First-principles data

r2SCAN + Landauer transport run on hcp Ru(0001) / 4 atomic planes of fcc Rh(111) / hcp Ru(0001) junction, from bottom to top, strain no more than 0.4%, close-packed rows aligned (remark: this method missed its lab check on sharp joins of pure metals; an idealized interface) finished: specific resistance = 0.289 fΩ m², mean electron reflection probability = 32.7 %, Landauer conductance per area = 1.133 ×10¹⁵ S/m²
PBEsol + Landauer transport run on the Σ9 (552)/(-1-12)[1-10] asymmetric tilt grain boundary in bcc W (remark: the same calculation in r2SCAN missed its lab check) finished: specific resistance = 1.51 fΩ m², mean electron reflection probability (incident from the (552) grain) = 57.8 %, mean electron reflection probability (incident from the (-1-12) grain) = 58.2 %, Landauer conductance per area = 0.3844 ×10¹⁵ S/m²
r2SCAN + Landauer transport run on Σ33 (554)[1-10] symmetric tilt grain boundary in bcc Nb (remark: this method missed its lab check; may not be converged) finished: specific resistance = 0.533 fΩ m², mean electron reflection probability = 50.0 %, Landauer conductance per area = 0.9376 ×10¹⁵ S/m²
r2SCAN + Landauer transport run on 7.7 O atoms/nm² at the interface between FeB-type TiSi(010) and FeB-type TiSi(010), listed in order from bottom to top, close-packed rows aligned in plane (remark: this method missed its lab check on sharp joins of pure metals; an idealized interface; it has moments that may be an artifact) finished: specific resistance = 6.28 fΩ m², mean electron reflection probability = 61.1 %, Landauer conductance per area = 0.09726 ×10¹⁵ S/m²
PBEsol + Landauer transport run on Σ65 (810)[001] symmetric tilt grain boundary in fcc Al (remark: the same calculation in r2SCAN missed its lab check) finished: specific resistance = 0.230 fΩ m², mean electron reflection probability = 26.1 %, Landauer conductance per area = 1.137 ×10¹⁵ S/m²
LAK + Landauer transport run on Ru(0001)/N/Ru(0001) sandwich (hcp Ru, 7 N atoms per nm²), listed in order from bottom to top, close-packed rows aligned in plane (remark: the same calculation in r2SCAN missed its lab check on sharp joins of pure metals; an idealized interface) finished: specific resistance = 0.590 fΩ m², mean electron reflection probability = 50.2 %, Landauer conductance per area = 0.8505 ×10¹⁵ S/m²
LAK + Landauer transport run on Ti-terminated rock-salt TiN(111) / MnP-type NiSi(010) junction, from bottom to top, interface supercell of 15:4 surface cells, strain no more than 3%, close-packed rows 6° off those of the crystal before (remark: the same calculation in r2SCAN missed its lab check on sharp joins of pure metals; an idealized interface) finished: specific resistance = 2.15 fΩ m², mean electron reflection probability (incident from the lower TiN) = 77.5 %, mean electron reflection probability (incident from the upper NiSi) = 48.6 %, Landauer conductance per area = 0.2937 ×10¹⁵ S/m²
PBEsol + Landauer transport run on Σ11 (113)[1-10] symmetric tilt grain boundary in rock-salt TaC (remark: the same calculation in r2SCAN missed its lab check on pure metals' clean boundaries) finished: specific resistance = 0.910 fΩ m², mean electron reflection probability = 49.2 %, Landauer conductance per area = 0.5410 ×10¹⁵ S/m²
LAK + Landauer transport run on the Σ3 (22-1)/(001)[1-10] asymmetric tilt grain boundary in fcc Au (remark: the same calculation in r2SCAN missed its lab check) finished: specific resistance = 0.188 fΩ m², mean electron reflection probability (incident from the (22-1) grain) = 14.4 %, mean electron reflection probability (incident from the (001) grain) = 13.8 %, Landauer conductance per area = 0.7501 ×10¹⁵ S/m²
LAK + Landauer transport run on Σ25 (430)[001] symmetric tilt grain boundary in rock-salt ZrN (remark: the same calculation in r2SCAN missed its lab check on pure metals' clean boundaries; may depend on the cell's size) finished: specific resistance = 0.689 fΩ m², mean electron reflection probability = 43.8 %, Landauer conductance per area = 0.6347 ×10¹⁵ S/m²
PBEsol + Landauer transport run on asymmetric 48.2° grain boundary (5 -7 1)/(-1 -1 1) (Σ15) in L12 Al3Lu (remark: the same calculation in r2SCAN missed its lab check on pure metals' clean boundaries; a form of nearly equal energy has another resistance) finished: specific resistance = 1.94 fΩ m², mean electron reflection probability (incident from the (5 -7 1) grain) = 54.0 %, mean electron reflection probability (incident from the (-1 -1 1) grain) = 52.1 %, Landauer conductance per area = 0.2740 ×10¹⁵ S/m²
r2SCAN + Landauer transport run on fcc Cu(111)/hcp Ru(0001) interface, energetically best of 3 small realizations, bottom/top, coincidence cell of 13:12 surface cells, strained by ≤ 1.4%, close-packed directions 16° apart, ≈25% of atoms swapped at random between the two planes in contact (remark: this method missed its lab check on sharp joins of pure metals; the mixing is imposed, and needn't be stable) finished: specific resistance = 0.808 fΩ m², mean electron reflection probability (incident from the lower Cu) = 41.8 %, mean electron reflection probability (incident from the upper Ru) = 62.6 %, Landauer conductance per area = 0.6463 ×10¹⁵ S/m²
PBEsol + Landauer transport run on asymmetric 48.2° grain boundary (5 -7 1)/(-1 -1 1) (Σ15) in fcc Cu (remark: the same calculation in r2SCAN missed its lab check) finished: specific resistance = 0.229 fΩ m², mean electron reflection probability (incident from the (5 -7 1) grain) = 22.3 %, mean electron reflection probability (incident from the (-1 -1 1) grain) = 19.1 %, Landauer conductance per area = 0.9029 ×10¹⁵ S/m²
PBEsol + Landauer transport run on Σ3 (112)[1-10] symmetric tilt grain boundary in fcc Ag (remark: the same calculation in r2SCAN missed its lab check; a lower structure may exist) finished: specific resistance = 0.102 fΩ m², mean electron reflection probability = 8.11 %, Landauer conductance per area = 0.7947 ×10¹⁵ S/m²
r2SCAN + Landauer transport run on the Σ21 (4-21)[11-2] symmetric tilt grain boundary in CsCl-type NiAl (remark: this method missed its lab check on pure metals' clean boundaries) finished: specific resistance = 0.620 fΩ m², mean electron reflection probability = 38.9 %, Landauer conductance per area = 0.6273 ×10¹⁵ S/m²
r2SCAN + Landauer transport run on the Σ43 (335)[1-10] symmetric tilt grain boundary in fluorite NiSi2 (remark: this method missed its lab check on pure metals' clean boundaries) finished: specific resistance = 3.60 fΩ m², mean electron reflection probability = 67.0 %, Landauer conductance per area = 0.1859 ×10¹⁵ S/m²
r2SCAN + Landauer transport run on the asymmetric 33.6° grain boundary (-2 -13 5)/(-3 -3 2) (Σ33) in L12 Al3Sc (remark: this method missed its lab check on pure metals' clean boundaries; a lower structure may exist; a form of nearly equal energy has another resistance) finished: specific resistance = 1.93 fΩ m², mean electron reflection probability (incident from the (-2 -13 5) grain) = 53.1 %, mean electron reflection probability (incident from the (-3 -3 2) grain) = 51.1 %, Landauer conductance per area = 0.2705 ×10¹⁵ S/m²
PBEsol + Landauer transport run on Mo/Mo via interface, bcc (110) on both sides, with 7.1 B atoms/nm² at the interface, listed in order from bottom to top, close-packed rows aligned in plane (remark: the same calculation in r2SCAN missed its lab check on sharp joins of pure metals; an idealized interface) finished: specific resistance = 0.335 fΩ m², mean electron reflection probability = 28.6 %, Landauer conductance per area = 0.8527 ×10¹⁵ S/m²
PBEsol + Landauer transport run on the Σ43 (335)[1-10] symmetric tilt grain boundary in CsCl-type RuAl (remark: the same calculation in r2SCAN missed its lab check on pure metals' clean boundaries) finished: specific resistance = 0.798 fΩ m², mean electron reflection probability = 52.4 %, Landauer conductance per area = 0.6562 ×10¹⁵ S/m²
PBEsol + Landauer transport run on C49 ZrSi2(001) homojunction at an interfacial O coverage of 7.3 atoms nm⁻², listed in order from bottom to top, close-packed rows aligned in plane (remark: the same calculation in r2SCAN missed its lab check on sharp joins of pure metals; an idealized interface; may not be converged; a lower structure may exist) finished: specific resistance = 5.70 fΩ m², mean electron reflection probability = 68.5 %, Landauer conductance per area = 0.1202 ×10¹⁵ S/m²
PBEsol + Landauer transport run on the fcc Cu(111) / C11b MoSi2(110) junction, listed from the bottom up, matched at 3:1 surface cells, strained by up to 1.7%, close-packed rows parallel (remark: the same calculation in r2SCAN missed its lab check on sharp joins of pure metals; an idealized interface; sensitive to the cell, as the crystal has few channels) finished: specific resistance = 13.5 fΩ m², mean electron reflection probability (incident from the lower Cu) = 95.0 %, mean electron reflection probability (incident from the upper MoSi2) = 54.9 %, Landauer conductance per area = 0.05533 ×10¹⁵ S/m²
PBEsol + Landauer transport run on hcp Ru(0001) / Pmmn Cu3Al(100) junction, bottom → top, 4:1 surface cells, ε_max = 2.6%, close-packed rows ∥ (remark: the same calculation in r2SCAN missed its lab check on sharp joins of pure metals; an idealized interface) finished: specific resistance = 1.31 fΩ m², mean electron reflection probability (incident from the lower Ru) = 72.1 %, mean electron reflection probability (incident from the upper Cu3Al) = 53.1 %, Landauer conductance per area = 0.4778 ×10¹⁵ S/m²
PBEsol + spin-orbit coupling + Landauer transport run on the asymmetric 44.4° grain boundary (1 -11 5)/(-1 -1 1) (Σ21) in fluorite PtAl2 (remark: the same calculation in r2SCAN missed its lab check on pure metals' clean boundaries) finished: specific resistance = 1.07 fΩ m², mean electron reflection probability (incident from the (1 -11 5) grain) = 47.7 %, mean electron reflection probability (incident from the (-1 -1 1) grain) = 49.0 %, Landauer conductance per area = 0.4535 ×10¹⁵ S/m²
LAK + Landauer transport run on the asymmetric 88° grain boundary (0 -1 1)/(2 3 -1) in δ-Ni2Si (remark: the same calculation in r2SCAN missed its lab check on pure metals' clean boundaries) finished: specific resistance = 1.83 fΩ m², mean electron reflection probability (incident from the (0 -1 1) grain) = 52.7 %, mean electron reflection probability (incident from the (2 3 -1) grain) = 54.7 %, Landauer conductance per area = 0.2927 ×10¹⁵ S/m²